{"compound": "CN adsorbed on the Si-terminated CoSi2(111) surface", "method": "RPBE//rev-vdW-DF2", "remark": "the same calculation in rev-vdW-DF2 missed its lab check", "formation energy relative to CH4(g), NH3(g) and H2(g) [eV]": 3.03}
{"compound": "TaHI4 adsorbed on the Al-terminated Al3Ta(110) surface", "method": "r2SCAN+rVV10//rev-vdW-DF2", "remark": "the same calculation in rev-vdW-DF2 missed its lab check", "E_form (ref. Ta(s), HI(g), H2(g)) [eV]": -6.01}